Calculated properties

Compound & Symmetry & Functional & Remark & Formation enthalpy [eV/atom] \\
\hline
As2S2Se & R3m & LDA & - & -0.20 \\
O3SrZn2 & Immm & r2SCAN+D3(BJ) & doubtful: it includes the strain energy of another functional's geometry & -2.13 \\
In3La2Sn & Cm & r²SCAN & - & -0.68 \\
Al5Ir2Rh3 & P4/mmm & MACE-MPA-0 (machine-learned potential) & - & -1.05 \\
SmIrPt & Imma & r²SCAN & - & -0.88 \\
As2B2In3P3 & Imm2 & HSE06 & doubtful: it includes the strain energy of another functional's geometry & 0.04 \\
Hf2RhZr & P4/mmm & GGA-PBEsol & - & -0.44 \\
Ag2AlInPt2Ti2 & P-4m2 & LDA & doubtful: it includes the strain energy of another functional's geometry & -0.53 \\
Al4PAs3 & C2/m & GGA-PBEsol & - & -0.27 \\
Ag2BaS3SeSi & P1 & PET-OMat-S+D3(BJ) (machine-learned potential) & - & -0.94 \\
AlMo2Ru & P4mm & TM & doubtful: it includes the strain energy of another functional's geometry & -0.13 \\
Rh9Sb2Ti & P-3m1 & optB86b-vdW & doubtful: it includes the strain energy of another functional's geometry & -0.36 \\
H6Rb2Si & Fm-3m & LDA & - & -0.33 \\
CaH2CdO2Cl2 & P3m1 & r²SCAN & - & -1.81 \\
Cu2SbSn & R-3m & BEEF-vdW & - & 0.17 \\
Al2NiRh & Fm-3m & BEEF-vdW & - & -0.83 \\
AsAuCu2Se4 & I-42m & r²SCAN & - & -0.11 \\
Hg2Pb2Te7Zn3 & R3m & r2SCAN+rVV10 & - & -0.29 \\
AgAu2CuIn8 & I4/mmm & PBEsol+D3 & doubtful: it includes the strain energy of another functional's geometry & -0.13 \\
Na2TiCrS4 & P2/m & SCAN & doubtful: it includes the strain energy of another functional's geometry & -1.45 \\
Ir2RhTe3S6 & C2/m & GGA-PBEsol & - & -0.30 \\
Mg2TaIn & P4/mmm & r2SCAN+SOC & - & 0.14 \\
Mo5Ti3 & C2 & HSE06 & - & -0.10 \\
ordered Cs0.5Li0.5Cl & P4/nmm & LDA & - & -2.11 \\
LiAt & F-43m & HSE06 & - & -1.43 \\
Mg3SnTe4 & I-42m & LDA & - & -0.55 \\
WPd3 & I4/mmm & HSE06 & - & -0.05 \\
Ir2PdSi2 & P4/mbm & GGA-PBEsol & - & -0.60 \\
AlScZr2 & P4/mmm & SevenNet-l3i5 (machine-learned potential) & - & -0.29 \\
ordered SnS0.8Se0.2 & R-3m & GGA-PBEsol & - & -0.47 \\
Rb2Se2Zn & Ibam & LDA & - & -1.05 \\
Ga3S2Se & P-1 & r2SCAN+rVV10 & doubtful: it includes the strain energy of another functional's geometry & -0.76 \\